| crystal | case | theory | remark | transition-state energy (relative to the free gas and the empty glass) [eV] | activation barrier (from the molecule's lowest state beside the bond) [eV] |
|---|---|---|---|---|---|
| non-crystalline Hf2Si2O5N2 | reaction Hf-O + H2O → Hf-OH + H-O of one molecule with one Hf-O bond, for one typical Hf–O bond of length 2.36 Å, Hf bound to 6 O and 1 N, departing O bound to 3 Hf, Hf–O–Hf angles of 91° and 124° to this bond | r²SCAN on r²SCAN+rVV10 geometries | barely checked against measurements; a learned potential made the glass; other bonds change too; probably about 0.2 eV too low, to judge by coupled cluster on molecules; the search is unsure in glasses with a metal | 1.17 | 1.24 |